Computed values

amorphous SiO$_{2}$ with 4.1 OH/nm², reaction O-H* + Hf(OtBu)4 → O-Hf(OtBu)3* + tBuOH (Hf(OtBu)4 = tetrakis(tert-butoxo)hafnium) at a full inhibitor layer of acetic acid (bound by AcOH + OH* → C2H3O2* + H2O; 3.4 per nm²), 1.45 nm² supercell, gas pressure 10 Pa by transition-state theory on ωB97M-V//r2SCAN+rVV10 (remark: not checked against measurements; an unconfirmed saddle; one patch of a glass that a learned potential made; the separated products may be too high; the slab has a lower form; with estimated vibrations) → log10 of the net rate per site in s⁻¹ at 150 °C, ignoring competing reactions 1.4, log10 of the net rate per site in s⁻¹ at 250 °C, ignoring competing reactions 0.0, log10 of the net rate per site in s⁻¹ at 350 °C, ignoring competing reactions -1.0
EtCOOH adsorbed on bare anatase TiO2(101), molecular adsorption, coverage 0.86 nm⁻² by r2SCAN+rVV10 → adsorbate net charge from Bader analysis 0.04 e, shift in the local vacuum level above the surface upon adsorption -0.68 eV